{"compound": "Nb3Mn", "space_group": "Cmcm", "method": "r2SCAN meta-GGA", "C11 [GPa]": 215, "C12 [GPa]": 103, "C13 [GPa]": 103, "C22 [GPa]": 200, "C23 [GPa]": 97.4, "C33 [GPa]": 201}
{"compound": "NbVP", "space_group": "Pnma", "method": "r2SCAN meta-GGA", "C44 [GPa]": 153, "C55 [GPa]": 109, "C66 [GPa]": 149}
{"compound": "Mg₃O₄Zn", "space_group": "P4/mmm", "method": "r2SCAN meta-GGA", "C11 [GPa]": 343, "C12 [GPa]": 63.0, "C13 [GPa]": 112, "C33 [GPa]": 299, "C44 [GPa]": 138, "C66 [GPa]": 91.7}
{"compound": "CrPd₂Se₆", "space_group": "C2/m", "method": "r²SCAN+rVV10", "remark": "elastically unstable", "C46 [GPa]": 2.1}
{"compound": "calcium ferrite-type NaO₄Ti₂", "method": "r²SCAN+U", "C11 [GPa]": 267, "C12 [GPa]": 82.5, "C13 [GPa]": 98.2, "C22 [GPa]": 317, "C23 [GPa]": 89.7, "C33 [GPa]": 295}
{"compound": "CsHMoO₉P₂", "space_group": "P2₁/c", "method": "r2SCAN meta-GGA", "C11 [GPa]": 111, "C12 [GPa]": 8.7, "C13 [GPa]": 7.8, "C22 [GPa]": 32.6, "C23 [GPa]": 16.9, "C33 [GPa]": 18.1}
{"compound": "N₃WY", "space_group": "Pmc2₁", "method": "r2SCAN meta-GGA", "C44 [GPa]": 74.0, "C55 [GPa]": 91.3, "C66 [GPa]": 108}
{"compound": "Ta₅W₄", "space_group": "I4/mmm", "method": "r2SCAN meta-GGA", "C11 [GPa]": 363, "C12 [GPa]": 190, "C13 [GPa]": 183, "C33 [GPa]": 371, "C44 [GPa]": 62.8, "C66 [GPa]": 64.9}
{"compound": "BaSiZn", "space_group": "P6₃/mmc", "method": "r2SCAN meta-GGA", "C11 [GPa]": 104, "C12 [GPa]": 23.5, "C13 [GPa]": 24.0, "C33 [GPa]": 85.0, "C44 [GPa]": 29.2}
{"compound": "CuAuZn4", "space_group": "C2/m", "method": "r2SCAN meta-GGA", "C46 [GPa]": -17.6}
{"compound": "In₂Li₃O₁₂P₃", "space_group": "R3̄", "method": "r2SCAN meta-GGA", "C15 [GPa]": 6.6}
{"compound": "FeLa₃O₆", "space_group": "Cmc2₁", "method": "r²SCAN+U", "C44 [GPa]": 44.3, "C55 [GPa]": 39.5, "C66 [GPa]": 36.0}